Calculated properties

We ran r²SCAN on PtGeTe in P213 (remark: signs depend on the cell's orientation) and found that its piezoelectric stress coefficient (e14) is 0.11 C/m².